Computed values

| Compound | Space group | System | Method | Result |
|---|---|---|---|---|
| Fe4AlSi8 (iron aluminum silicide) | P4/mmm | - | DFT-r2SCAN | net magnetic moment 0.00 μB/atom |
| SrRuP | P4/nmm | no spin | DFT-r2SCAN | density 4.97 g/cm³; cohesive energy 4.78 eV/atom; states at Fermi level 0.54 per eV per atom |
| ThTiGeO6 | P312 | - | DFT-HSE06 | net magnetic moment 0.00 μB/atom |
| NiCrO3 | R-3 | - | DFT-r2SCAN | size of the spin polarisation at Fermi level 100 % |
| P4O2S6 | C2/c | - | r2SCAN+D4 | density 2.15 g/cm³ |
| Ca5YIr2 | P2/c | - | DFT-r2SCAN | net magnetic moment 0.00 μB/atom |
| TlFeBr3 (thallium iron bromide) | Imma | - | r2SCAN+U+rVV10 | density 5.97 g/cm³; energy above competing phases 53 meV/atom |
| Ba3Tm2O6 (barium thulium oxide) | R-3c | - | DFT-HSE06 | density 7.36 g/cm³; energy above competing phases 11 meV/atom |
| Os6GaB3 (osmium gallium boride) | P6_3/mmc | - | DFT-r2SCAN | bulk modulus 340 GPa |
| Ca2BiNbO6 (calcium bismuth niobium oxide) | R3 | - | r2SCAN+rVV10 | formation energy -2.76 eV/atom |
| Ba3SrTa2O9 (barium strontium tantalum oxide) | P-3m1 | - | DFT-HSE06 | calculated band gap 4.97 eV |
| CrNbO4 (chromium niobium oxide) | Cmmm | - | DFT-r2SCAN | volume 10.8 Å³/atom |
| CrAs2O7 | P-1 | - | r2SCAN+U | density 3.90 g/cm³; energy above competing phases 19 meV/atom |
| LiRuO3 (lithium ruthenium oxide) | R32 | transition: Néel | PBE linear response, mean field | mean-field Néel temperature by linear response 785 K |
| Li2InO2F | Pmmn | - | DFT-r2SCAN | volume 10.2 Å³/atom |
| In2ZrF6 | I41 | - | DFT-PBE | calculated least direct gap 3.58 eV |